Simulation summary

## sample 2 of the junction between amorphous Zr0.50Si0.50 and the underlying Si with one Sb atom in an interstice of the film (site 1, coordination shell of 3 Zr and 7 Si)
PET-MAD (a learned potential, unrelaxed) results
segregation energy from the bulk: 2.48 eV

## (10-11) ruthenium grain boundary doped with S interstitially in void 1 and substitutionally on the tightly packed Ru site
LDA (Quantum ESPRESSO, on a learned potential's structure) results
segregation energy per defect: -1.14 eV
boundary energy: -2.16 J/m²